First-principles data

Calculations on FeCoB (Ima2) with PBE yield a near-Fermi-level density of states (DOS, window half-width ≈ 0.2 eV) of 0.711 states/eV per atom, a spin polarization P close to the Fermi level of -22.63 % and a max. atomic spin moment m_s of 1.957 μ_B. Calculations on Pb₃C₂Ge (P3m1) with PW91 (remark: doubtful: the k-mesh, or the interpolation on it, may be too coarse) yield a near-Fermi-level density of states (DOS, window half-width ≈ 0.2 eV) of 0.227 states/eV per atom. Calculations on ZrSi (Cmmm) (same cell size and shape as TiSi) with LDA yield a near-Fermi-level density of states (DOS, window half-width ≈ 0.2 eV) of 0.343 states/eV per atom. With PBE, we obtain for MnRu3 (R-3m) (remark: not the ground state) a near-Fermi-level density of states (DOS, window half-width ≈ 0.2 eV) of 1.774 states/eV per atom, a Fermi velocity averaged over the Fermi surface of 2.825 10⁵ m/s, a spin polarization P close to the Fermi level of 16.63 % and a max. atomic spin moment m_s of 3.009 μ_B. With PBEsol, we obtain for Ru₇Rh₃ (P3m1) ((101̄0) in-plane biaxial strain of +3%) a near-Fermi-level density of states (DOS, window half-width ≈ 0.2 eV) of 1.034 states/eV per atom, an energy difference ΔE with respect to the unstrained lattice of 44.80 meV/atom and an avg. in-plane stress (+ = tension) of 17.11 GPa. Calculations on Fe₄CoPtNi₄ (Pm) with r2SCAN yield a near-Fermi-level density of states (DOS, window half-width ≈ 0.2 eV) of 0.666 states/eV per atom, a spin polarization P close to the Fermi level of -54.45 % and a max. atomic spin moment m_s of 3.068 μ_B. With PBE, we obtain for CrTaSe₄ (P6̄m2) (remark: doubtful: a missing or small moment may come from starting with too little spin, or none) a near-Fermi-level density of states (DOS, window half-width ≈ 0.2 eV) of 0.462 states/eV per atom. Calculations on FePt₂Ni₂ (Imm2) with PBEsol yield a near-Fermi-level density of states (DOS, window half-width ≈ 0.2 eV) of 1.138 states/eV per atom, a spin polarization P close to the Fermi level of -54.88 % and a max. atomic spin moment m_s of 2.863 μ_B. With PBEsol, we obtain for Pt₂Ge (P6₃/mmc) (at 3 GPa) a near-Fermi-level density of states (DOS, window half-width ≈ 0.2 eV) of 0.556 states/eV per atom. With LDA, we obtain for Mn₂FePd₃ (Cmmm) ([100]–[001] shear strain: +5.4%) a near-Fermi-level density of states (DOS, window half-width ≈ 0.2 eV) of 1.085 states/eV per atom, a spin polarization P close to the Fermi level of -21.05 %, a max. atomic spin moment m_s of 3.254 μ_B, an energy difference ΔE with respect to the unstrained lattice of 13.21 meV/atom and a shear component of the stress tensor of 5.908 GPa. With PBE, we obtain for Cu (Fm-3m) (+3% biaxial strain in the (110) plane, other dimensions held) a near-Fermi-level density of states (DOS, window half-width ≈ 0.2 eV) of 0.315 states/eV per atom, a Fermi velocity averaged over the Fermi surface of 10.76 10⁵ m/s and an avg. in-plane stress (+ = tension) of 7.954 GPa. With PBEsol, we obtain for L12 PdCu₃ (Pm3̄m) a near-Fermi-level density of states (DOS, window half-width ≈ 0.2 eV) of 0.398 states/eV per atom and a Fermi velocity averaged over the Fermi surface of 6.746 10⁵ m/s. With LDA, we obtain for LuCoGa₅ (P4/mmm) (uniaxially strained by -1% along [001]) a near-Fermi-level density of states (DOS, window half-width ≈ 0.2 eV) of 0.261 states/eV per atom, an energy difference ΔE with respect to the unstrained lattice of 0.874 meV/atom and a tension-positive uniaxial stress of -1.744 GPa. With r2SCAN, we obtain for B2 TiAl (Pm-3m) a near-Fermi-level density of states (DOS, window half-width ≈ 0.2 eV) of 0.952 states/eV per atom, a Fermi velocity averaged over the Fermi surface of 3.159 10⁵ m/s and an energy difference ΔE with respect to the P3m1 phase of -205.6 meV/atom. Calculations on TaV₂MoO₆ (R3) with r2SCAN (remark: doubtful) yield a near-Fermi-level density of states (DOS, window half-width ≈ 0.2 eV) of 0.416 states/eV per atom, a spin polarization P close to the Fermi level of 99.61 % and a max. atomic spin moment m_s of 1.810 μ_B. With PBE, we obtain for IrPdNi2Si4 (Pm) a near-Fermi-level density of states (DOS, window half-width ≈ 0.2 eV) of 0.279 states/eV per atom. With PBE, we obtain for TaPdSi₄ (F222) (at 20 GPa) a near-Fermi-level density of states (DOS, window half-width ≈ 0.2 eV) of 0.571 states/eV per atom. With SCAN, we obtain for AuB₃P₃ (Pm) a near-Fermi-level density of states (DOS, window half-width ≈ 0.2 eV) of 0.154 states/eV per atom. Calculations on TaNbGa₆ (P4/mmm) with MS2 yield a near-Fermi-level density of states (DOS, window half-width ≈ 0.2 eV) of 0.146 states/eV per atom. Calculations on HfNbCrN₃ (P3m1) (uniaxially strained by +2% along [0001]) with WC yield a near-Fermi-level density of states (DOS, window half-width ≈ 0.2 eV) of 0.349 states/eV per atom, a spin polarization P close to the Fermi level of -8.27 % and a max. atomic spin moment m_s of 2.127 μ_B. Calculations on PtAgIr₃ (R3m) (same cell size and shape as PtAgCu₃) with LDA yield a near-Fermi-level density of states (DOS, window half-width ≈ 0.2 eV) of 0.856 states/eV per atom. Calculations on Ru₂ClBr₅ (Amm2) (uniaxially strained by -1.5% along [100]) with PBE yield a near-Fermi-level density of states (DOS, window half-width ≈ 0.2 eV) of 0.706 states/eV per atom. Calculations on rocksalt MoN with WC yield a near-Fermi-level density of states (DOS, window half-width ≈ 0.2 eV) of 0.812 states/eV per atom. Calculations on LaPdSb2 (P4/nmm) with r2SCAN yield a near-Fermi-level density of states (DOS, window half-width ≈ 0.2 eV) of 0.630 states/eV per atom. With PBE, we obtain for TiVO₄ (I4̄m2) a near-Fermi-level density of states (DOS, window half-width ≈ 0.2 eV) of 0.547 states/eV per atom, a spin polarization P close to the Fermi level of 95.23 % and a max. atomic spin moment m_s of 0.786 μ_B. Calculations on PdS₂ (P6₃/mmc) with PBE (remark: doubtful) yield a near-Fermi-level density of states (DOS, window half-width ≈ 0.2 eV) of 0.309 states/eV per atom. With PBEsol, we obtain for Ta₃NbC₄ (I4/mmm) (uniaxially strained by -1.5% along [100]) a near-Fermi-level density of states (DOS, window half-width ≈ 0.2 eV) of 0.312 states/eV per atom, an energy difference ΔE with respect to the unstrained lattice of 6.699 meV/atom and a tension-positive uniaxial stress of -12.60 GPa. Calculations on gamma-TiH (P4₂/mmc) (at 5 GPa) with RPBE yield a near-Fermi-level density of states (DOS, window half-width ≈ 0.2 eV) of 0.535 states/eV per atom and a Fermi velocity averaged over the Fermi surface of 2.652 10⁵ m/s. Calculations on NiMn (P-6m2) with rev-vdW-DF2 (remark: not the ground state; doubtful) yield a near-Fermi-level density of states (DOS, window half-width ≈ 0.2 eV) of 1.555 states/eV per atom and a Fermi velocity averaged over the Fermi surface of 2.646 10⁵ m/s. With PBE+D3(BJ), we obtain for TiPtTe₄ (P2/m) (at 4 GPa) a near-Fermi-level density of states (DOS, window half-width ≈ 0.2 eV) of 0.583 states/eV per atom, a spin polarization P close to the Fermi level of 12.74 % and a max. atomic spin moment m_s of 0.131 μ_B. With PBEsol, we obtain for Sr2Cu3O5 (Immm) (-3% biaxial strain in the (100) plane) a near-Fermi-level density of states (DOS, window half-width ≈ 0.2 eV) of 0.373 states/eV per atom, an energy difference ΔE with respect to the unstrained lattice of 22.96 meV/atom and an avg. in-plane stress (+ = tension) of -10.25 GPa. With revTPSS, we obtain for TiTaWMo (Cmm2) a near-Fermi-level density of states (DOS, window half-width ≈ 0.2 eV) of 1.021 states/eV per atom.